Computed values

electron-impact ion-pair formation from gas-phase FeF(CO)4 giving Fe(CO)4⁺ and F⁻
functional: r²SCAN-D4//ωB97X-D3(BJ)
remark: not checked against measurements; a ground state's spin is unsure
thermodynamic threshold (T = 0 K): 8.21 eV

reaction Si(OH)2(g) + e⁻ → Si(OH)(g) + OH⁻(g)
functional: ωB97M-V//ωB97X-D3(BJ)
remark: not checked against measurements
thermodynamic threshold (T = 0 K): 3.71 eV

electron-impact ion-pair formation from gas-phase SbOBr2 giving SbBr2⁺ and O⁻
functional: r²SCAN-D4//ωB97X-D3(BJ)
remark: not checked against measurements
thermodynamic threshold (T = 0 K): 9.72 eV

gas-phase dissociative ionization e⁻ + MoCl4(PMe3)2 → MoCl4(PMe3)⁺ + PMe3 + 2 e⁻
functional: r²SCAN-D4//ωB97X-D3(BJ)
remark: not checked against measurements
thermodynamic threshold (T = 0 K): 9.07 eV

reaction V(SH)2(g) + e⁻ → V(SH)⁺(g) + SH⁻(g) + e⁻
functional: ωB97M-V//ωB97X-D3(BJ)
remark: not checked against measurements
thermodynamic threshold (T = 0 K): 8.16 eV

polar dissociation of an isolated FeH2(CO)2 molecule to FeH2(CO)⁻ and CO⁺ by electron impact
functional: r²SCAN-D4//ωB97X-D3(BJ)
remark: not checked against measurements
thermodynamic threshold (T = 0 K): 13.77 eV

gas-phase dissociative ionization e⁻ + GeH(OMe) → Ge(OMe)⁺ + H + 2 e⁻
functional: r²SCAN-D4//ωB97X-D3(BJ)
remark: not checked against measurements
thermodynamic threshold (T = 0 K): 9.40 eV

gas-phase dissociative electron attachment e⁻ + AlMe2(OAc) → AlMe2 + OAc⁻
functional: PBE0-D3(BJ)//ωB97X-D3(BJ)
remark: not checked against measurements
thermodynamic threshold (T = 0 K): 2.70 eV